Simulation summary

| Compound | Symmetry | System | Theory | Remark | Result |
|---|---|---|---|---|---|
| CaIrPtSi2 | P4/nmm | neutral Ca vacancy, 30-atom cell, from the pure elements | r²SCAN | - | ΔEf 3.7 eV |
| Cu₃InTiSe₄ | P4̄3m | - | SCAN | - | V/N 24 Å³/atom |
| Au₂Bi₃ | P6₃/mmc | - | MACE-MPA-0 (machine-learned potential) | - | V/N 28 Å³/atom |
| Co₃Cu | P4/mmm | - | LDA | doubtful: it includes the strain energy of another functional's geometry | formation energy per atom 0.1 eV atom⁻¹ |